Computed values

CH2C(C)CH2 on N-terminated ε-TaN(10-11) by RPBE//rev-vdW-DF2 (remark: the same calculation in rev-vdW-DF2 missed its lab check) => energy of formation from CH4(g) and H2(g) 4.59 eV
bare AlN(10-10), etch step CH2F2(g) → CH2 (on 1 N) + 2 F (each on 1 Al) (CH2F2 breaking its C-F bond), 0.93 nm² cell by transition-state theory on HSE06-D3(BJ)//r2SCAN+rVV10 (remark: not checked against measurements) => log10 of the forward rate per vacant site (s⁻¹) from the gas at a reactant partial pressure of 1 Torr and 250 °C -0.6, log10 of the forward rate per vacant site (s⁻¹) from the gas at a reactant partial pressure of 1 Torr and 600 °C 0.5, log base 10 of the per-second reaction rate constant of the adsorbed species at 25 °C -4.5, log base 10 of the per-second reaction rate constant of the adsorbed species at 250 °C 3.0, log base 10 of the per-second reaction rate constant of the adsorbed species at 600 °C 7.0
amorphous SiO2 surface with an OH density of 4.1 nm⁻², reaction OH* + Hhfac → hfac* + H2O (Hhfac = hexafluoroacetylacetone (enol)), 1.45 nm² cell, gas at 10 Pa by transition-state theory on HSE06-D3(BJ)//r2SCAN+rVV10 (remark: not checked against measurements; one patch of a glass that a learned potential made; the slab has a lower form) => Arrhenius activation energy for desorption of the gaseous product at 250 °C 0.20 eV, decadic logarithm of the rate constant for release of the gaseous product from the surface in s⁻¹ at 250 °C 12.9
the gas-phase ligand exchange TiCl4 + SiH3N(CH3)2 → Ti(N(CH3)2)Cl3 + SiH3Cl by transition-state theory with Eckart tunneling on r2SCAN-D4//ωB97X-D3(BJ) (remark: not checked against measurements) => log₁₀ of the rate coefficient in cm³ molecule⁻¹ s⁻¹ at 100 °C in the high-pressure limit -21.3, log₁₀ of the rate coefficient in cm³ molecule⁻¹ s⁻¹ at 200 °C in the high-pressure limit -20.1, log₁₀ of the rate coefficient in cm³ molecule⁻¹ s⁻¹ at 300 °C in the high-pressure limit -19.3, log₁₀ of the rate coefficient in cm³ molecule⁻¹ s⁻¹ at 400 °C in the high-pressure limit -18.7